Simulation summary

## Ca$_{2}$Ga$_{2}$O$_{5}$ (space group No. 46), (010) slab
RPBE results
remark: on (010), C next to Ga, H to Ga and O
dissociative adsorption barrier of gas-phase CH$_{4}$ (RPBE): 1.298 eV
E$_{TS}$ for CH$_{4}$ dissociation in RPBE: 1.30 eV

## OsV (space group No. 221), (110) slab
RPBE results
remark: on (110), C next to V, H to Os and V
dissociative adsorption barrier of gas-phase CH$_{4}$ (RPBE): 0.80 eV
E$_{TS}$ for CH$_{4}$ dissociation in RPBE: 0.80 eV
DFT-RPBE energy of side-by-side CH$_{4}$ dissociation products: 0.18 eV

## ordered InAs$_{0.5}$P$_{0.5}$ (space group No. 115), (112) slab
RPBE results
remark: on (112), C next to In, H to P
dissociative adsorption barrier of gas-phase CH$_{4}$ (RPBE): 1.935 eV
E$_{TS}$ for CH$_{4}$ dissociation in RPBE: 1.93 eV
DFT-RPBE energy of side-by-side CH$_{4}$ dissociation products: 0.49 eV

## Pd$_{2}$Y$_{5}$ (space group No. 15), (100) slab
RPBE results
remark: on (100), next to Y
dissociative adsorption barrier of gas-phase CH$_{4}$ (RPBE): 0.808 eV
E$_{TS}$ for CH$_{4}$ dissociation in RPBE: 0.81 eV
DFT-RPBE energy of side-by-side CH$_{4}$ dissociation products: -1.03 eV

## Sc3SnB (space group Pm-3m), (100) surface
RPBE results
remark: on the Sc2B side of (100), C next to Sc, H to B and Sc
dissociative adsorption barrier of gas-phase CH$_{4}$ (RPBE): 0.783 eV
E$_{TS}$ for CH$_{4}$ dissociation in RPBE: 0.78 eV
DFT-RPBE energy of side-by-side CH$_{4}$ dissociation products: -0.60 eV

## Rh$_{8}$Ti (space group No. 139), (301) slab
RPBE results
remark: on (301), next to Rh
dissociative adsorption barrier of gas-phase CH$_{4}$ (RPBE): 0.936 eV
E$_{TS}$ for CH$_{4}$ dissociation in RPBE: 0.94 eV

## MgNiTb (space group No. 63), (010) slab
RPBE results
remark: on the Tb side of (010), C next to Tb, H to Ni and Tb
dissociative adsorption barrier of gas-phase CH$_{4}$ (RPBE): 1.015 eV
E$_{TS}$ for CH$_{4}$ dissociation in RPBE: 1.01 eV
DFT-RPBE energy of side-by-side CH$_{4}$ dissociation products: -0.05 eV

## BaIr$_{2}$Si$_{2}$ (space group No. 14), (110) slab
RPBE results
remark: on (110), next to Ir
dissociative adsorption barrier of gas-phase CH$_{4}$ (RPBE): 0.991 eV
E$_{TS}$ for CH$_{4}$ dissociation in RPBE: 0.99 eV

## black dioptase (copper metasilicate), (10$\bar{1}$1) slab
RPBE results
remark: on (10−11), C next to Cu, H to Cu and O
dissociative adsorption barrier of gas-phase CH$_{4}$ (RPBE): 0.977 eV
E$_{TS}$ for CH$_{4}$ dissociation in RPBE: 0.98 eV

## ordered Hf$_{0.8}$Zr$_{0.2}$C (space group No. 87), (310) slab
RPBE results
remark: on (310), C next to Hf, H to C and Hf
dissociative adsorption barrier of gas-phase CH$_{4}$ (RPBE): 1.444 eV
E$_{TS}$ for CH$_{4}$ dissociation in RPBE: 1.44 eV

## MgPd$_{6}$Sb (space group No. 225), (111) slab
RPBE results
remark: on the MgPd3 side of (111), next to Pd
dissociative adsorption barrier of gas-phase CH$_{4}$ (RPBE): 1.14 eV
E$_{TS}$ for CH$_{4}$ dissociation in RPBE: 1.14 eV
DFT-RPBE energy of side-by-side CH$_{4}$ dissociation products: 0.75 eV

## GePt$_{8}$ (space group No. 139), (301) slab
RPBE results
remark: on (301), next to Pt
dissociative adsorption barrier of gas-phase CH$_{4}$ (RPBE): 0.974 eV
E$_{TS}$ for CH$_{4}$ dissociation in RPBE: 0.97 eV
DFT-RPBE energy of side-by-side CH$_{4}$ dissociation products: 0.31 eV

## CoCuSn$_{2}$Zr$_{2}$ (space group No. 122), (110) slab
RPBE results
remark: on (110), C next to Zr, H to Co and Zr
dissociative adsorption barrier of gas-phase CH$_{4}$ (RPBE): 0.574 eV
E$_{TS}$ for CH$_{4}$ dissociation in RPBE: 0.57 eV

## Mn$_{2}$Pd$_{3}$ (space group No. 139), (001) slab
RPBE results
remark: on (001), next to Pd
dissociative adsorption barrier of gas-phase CH$_{4}$ (RPBE): 1.52 eV
E$_{TS}$ for CH$_{4}$ dissociation in RPBE: 1.52 eV
DFT-RPBE energy of side-by-side CH$_{4}$ dissociation products: 1.35 eV

## L12 TaIr3 (space group Pm-3m), (111) surface
RPBE results
remark: on (111), next to Ir
dissociative adsorption barrier of gas-phase CH$_{4}$ (RPBE): 1.019 eV
E$_{TS}$ for CH$_{4}$ dissociation in RPBE: 1.02 eV

## Cl$_{3}$La$_{3}$Pt (space group No. 214), (110) slab
RPBE results
remark: on (110), C next to La, H to La and Pt
dissociative adsorption barrier of gas-phase CH$_{4}$ (RPBE): 0.927 eV
E$_{TS}$ for CH$_{4}$ dissociation in RPBE: 0.93 eV
DFT-RPBE energy of side-by-side CH$_{4}$ dissociation products: 0.10 eV